{"formula": "amorphous InGaZnO4 of low density (4.75 g/cm³)", "case": "O atom (bonded to 2 In and 2 Zn; 3.58 Å from the defect) at interstitial H (charge -1; as a hydroxyl; nearest metals Ga at 2.5 Å, Zn at 2.7 Å, In at 2.8 Å, In at 3.1 Å and In at 3.1 Å)", "xc": "DFT-r2SCAN", "remark": "such values missed their lab check; a learned potential made the glass; metals trap two of the electrons, and in HSE06 such forms are almost never as stable as charge +1; includes a lasting rearrangement of the glass; the sign means little, as η is near 1", "¹⁷O quadrupolar coupling constant C_Q [MHz]": -1.97, "EFG asymmetry parameter η": 0.98}